Computed values

* O7Sc2Si2 (P21/c): DFT-HSE06 computed smallest direct band-gap energy E_g,dir 6.84 eV
* BeCu2GeSe4 (I-4): r2SCAN with independent particles and HSE06's gap, at long wavelengths independent-particle birefringence Δn in the long-wavelength limit 0.002, zero-frequency IPA refractive index n(0) 2.91
* Mg5S4Se (I4/mmm): Boltzmann equation in the hybrid HSE06 coherence (tunnelling) conductivity normalised to total κ_L at room temperature (HSE06 + BTE) 6.69 %, HSE06 Boltzmann-transport lattice thermal conductivity anisotropy (highest/lowest direction) at room temperature 1.48, lattice thermal conductivity along the least conductive direction at room temperature (BTE, HSE06) 5.34 W/m-K, mode-averaged relative phonon linewidth ⟨Γ/ω⟩ (HSE06 + BTE, 300 K) 2.37 %, orientation-averaged phonon thermal conductivity at room temperature calculated with the HSE06 hybrid functional 7 W/m-K
* Ti4Al2ON (P-3m1): DFT-r2SCAN mean atomic volume 12.9 Å³/atom
* Cu2Al (I4/mmm), (103) surface: DFT-r2SCAN electron work function 4.81 eV
* SrSnBr4 (C2/m): DFT-HSE06 E_form -1.55 eV/atom
* Ga5GeRu6 (P-3m1): DFT-r2SCAN mean atomic volume 13.5 Å³/atom
* BiRhSr (Pnma): r2SCAN+rVV10 mean atomic volume 24.9 Å³/atom